Simulation summary

With RPBE//r2SCAN+rVV10, we obtain for the reaction Hf(OtBu)4 → Hf(OtBu)3* + OtBu* (Hf(OtBu)4 = tetrakis(tert-butoxo)hafnium) on clean ruthenium (0001) surface (1.57 nm² supercell) (remark: r2SCAN+rVV10 missed its lab check on barriers; a lower path may exist; crowded by its periodic images; the saddle may be that of another motion) an activation barrier (from the adsorbed state) of 0.38 eV and a transition-state energy (relative to the separated reactants) of 2.40 eV.
Calculations on wurtzite Al0.67Sc0.33N with Ga on 8.33% of the cation sites ((0001) film at +1% biaxial strain, one quasi-random Al28Sc16Ga4N48 cell, single domain) with DFT (LDA) (remark: the same calculation in r2SCAN+rVV10 missed its lab check) yield a piezoelectric constant d33,f of a clamped film (along its normal) of 19.23 pm/V.
With ωB97X-D3(BJ), we obtain for gaseous Hf(SH)4⁻ (doublet, anion of: tetrakis(sulfanyl)hafnium) a zero-point energy of 0.952 eV.
With HISS, we obtain for near-interface N vacancy in Si4O5N2/Si(001) (d = 0.4 Å from interface 1 into a-Si4O5N2, local coordination 3 × Si) (remark: one site in one model; shallow levels aren't counted; the defect moves or rebonds away from this site) a stable charge with the Fermi level at the VBM of Si of 1 e and a stable charge with the Fermi level at the CBM of Si of 0.00 e.